| Crystal | Space group | System | Method | Principal ¹³C hyperfine coupling constant of smallest magnitude [MHz] | A(¹³C) principal value (second largest in magnitude) [MHz] | A(¹³C) principal value (largest in magnitude) [MHz] | Part of the ¹³C hyperfine constant a_iso due to core-electron spin polarization [MHz] |
|---|---|---|---|---|---|---|---|
| 4H-carborundum | P6_3mc | nearest-neighbor B_Si–Cl_C pair, 4H polytype, charge +1, spin 1/2, on the hexagonal site of C and the quasi-cubic site of Si, about C1 symmetry, nucleus: C with 4 Si at 1.83 to 1.91 Å, 1.83 Å from the atom with the most spin | HSE06 | 27.9 | 28.1 | 32.8 | 0.43 |